InGaAlN₃ (P3m1) | PET-OMAD-S (machine-learned potential) | isotropic shear modulus μ (Hill approximation): 78.27 GPa | Hill-averaged Young's modulus: 202.4 GPa | elastic stiffness constant C11: 270.1 GPa | elastic stiffness constant C12: 112.3 GPa | elastic stiffness constant C13: 92.30 GPa | elastic stiffness constant C33: 333.9 GPa
Ag (silver) (C2/m), (100) facet, 10.3 Å film | PBE+D3(BJ) (remark: doubtful: it includes the strain energy of another functional's geometry) | surface energy: 1.46 J m-2 [expt.: Ag (Fm-3m): mean surface energy 1.1 J/m² (at the melting point)]
YScIn₄Al₂N₈ (Fmm2) | HSE06 (remark: doubtful: it includes the strain energy of another functional's geometry) | ΔH_mix relative to ScIn₂AlN₄ (Pmm2) and YIn₂AlN₄ (Pmm2): 2.677 meV/atom
SnGe₃O₈ (C2) | PBEsol | atomic volume: 15.4 Å³ per atom
Zn₂SeS (P4̄m2) | rSCAN | ΔH_mix relative to ZnS (F4̄3m) and ZnSe (F4̄3m): 10.38 meV/atom
HgZnF₄, (100) film, about 10 Å thick ({110} on the underlying tetragonal axes), with H for the outermost F | LDA | computed E_g^dir: 1.435 eV
α-platinum dioxide (P3̄m1), sheet, 4 layers | PBE+D3(BJ) | computed E_g^dir: 1.963 eV
InGaSe2 (P-3m1), sheet, 2 layers | PBE+D3(BJ) | cleaving energy: 0.32 J m-2